bare (111)-oriented iridium surface, surface Ir atom (bonded to 9 Ir, and to I and Ti of the adsorbate; 0.1 Å above the adsorbate-free surface's top heavy atom; one of 2 alike) beside reacted TiI4 (split into I2Ti (on Ir) and 2 × I (on Ir)), adsorbate coverage of 0.98 per nm²
functional: PBEsol ΔSCF on r2SCAN+rVV10 geometries
remark: its lab check passed, but had no case like this; other products may be lower
binding energy of the Ir 4f7/2 photoemission line (zero at the Fermi level, calibrated using one measured line): 60.50 eV
Ir 4f7/2 binding energy shift relative to the substrate peak: -0.31 eV